Calculated properties

Task: estimate the DFT-r2SCAN result for rhombohedral Ge2C3 (R3m, #160).
Answer: ΔE_f 0.7 eV atom⁻¹

Q: What does DFT-PBEsol give for orthorhombic Ba2Tl2O5 (Ima2, #46) (ε_biax = -2.4% in the (001) plane)?
A: The lowest Γ-point phonon frequency excluding acoustic modes (imaginary reported as negative) is -106.0 cm-1.

Q: What does rMS-RPBEl give for trigonal YSc2Al3N6 (P-3m1, #164)?
A: The atomic volume is 11 A^3/atom.

Task: estimate the HISS+SOC result for hexagonal Sc3AgGa5 (P-62m, #189).
Answer: near-Fermi-level density of states (DOS, window half-width ≈ 0.2 eV) 0.343 states/eV per atom

Q: What does DFT-PBEsol give for cubic ordered Mg0.5Zn0.5KF3 (Fm-3m, #225) (remark: without LO-TO splitting)?
A: The ω_max(Γ) is 513 cm-1.

Task: estimate the DFT-HSE06 result for RuPt (Pmma).
Answer: atomic volume 14 A^3/atom

Task: estimate the DFT-HSE06 result for triclinic ZnTlAlSe2STe (P1, #1).
Answer: frequency of the highest optical mode at Γ in the computed cell 412.8 cm-1 and formation energy referenced to the P1 phases of ZnTlAlSe3Te and ZnTlAlS3Te -1.133 meV atom⁻¹

Q: What does DFT-r2SCAN give for cubic ZnLaYAl (F-43m, #216)?
A: The ρ is 5.251 g/cm³, the average distance from each atom to its closest neighbor is 3.204 Å, the cell length a is 7.399 Å and the average of the 8 shortest interatomic distances from the Zn site is 3.204 Å.